Calculated properties

tetragonal Ni5SbGe2S8 (P-42m, No. 111), dopant pair: middle | LDA | DOS within ~0.4 eV of E_F 0.719 states/eV per atom
monoclinic Ti2Pt3Zn(100) (C2/m, No. 12), 12.3 Å thin film | SOGGA (remark: doubtful: it includes the strain energy of another functional's geometry) | E_surf 2.21 J/m^2
MgTb (Pm-3m), Mn substituting for Mg, 6.25% Mn | PBEsol+DMFT | largest persistent d-electron local moment in the paramagnet 3.320 μ_B | instantaneous d-shell moment (maximum over sites) 3.507 μ_B
Sc5HfZn6, (010) surface slab, ~14 Å thick ({110} of the parent cubic lattice), outermost Sc replaced by Zr | HSEsol | calculated E_g 0.00 eV
Y5Si3 (P63/mcm), Sn substituting for Si, 1 in 12 | r²SCAN | substitutional energy -0.03 eV
tetragonal MnIr3 (I4/mmm, No. 139), neutral antisite Ir on the Mn sublattice (Ir_{Mn}), 32-atom supercell, Ir-rich conditions | MACE-MPA-0 (machine-learned potential) | defect formation energy 0.09 eV
orthorhombic Ru3PdAl4 (Pmmm, No. 47), neutral antisite Pd on the Al sublattice (Pd_{Al}) (next to 6 Al, 2 Pd and 6 Ru), relative to the pure elements, supercell of 32 atoms | TM (remark: doubtful: it includes the strain energy of another functional's geometry) | defect formation energy 2.29 eV
rhombohedral Th3Pt4 (R-3, No. 148), neutral vacant Pt site (Va_{Pt}) (site 3 of 3), 28 atoms per supercell | r²SCAN | average outward breathing displacement of the defect's nearest neighbours -0.026 angstrom | largest atomic shift in the host crystal 0.222 angstrom